Calculated properties

SrNi7Al6O18 [P-1] / r2SCAN+U (remark: the magnetic order is undecided) / magnetic moment 0.06 μB/atom
monoclinic TlCu₂VTe₄ [Cc, No. 9] / r2SCAN+rVV10 / magnetic moment 0.00 μB/atom
cubic K₂Sn₂O₃ [I2₁3, No. 199] / r2SCAN+rVV10 / magnetic moment 0.00 μB/atom
rhombohedral ThMn₃CoP₁₂ [R3̄, No. 148] / r2SCAN (remark: the magnetic order is undecided) / magnetic moment 0.12 μB/atom
trigonal HfRuP₈ [P3̄1c, No. 163] / r2SCAN / magnetic moment 0.00 μB/atom
NaCl-type InTe / PBEsol / magnetic moment 0.00 μB/atom
rhombohedral Li₂Ca₃Mg₄C₆P₅ [R3m, No. 160] / r2SCAN / magnetic moment 0.00 μB/atom
monoclinic CdZnSb₂ [P2₁/c, No. 14] / r2SCAN / magnetic moment 0.00 μB/atom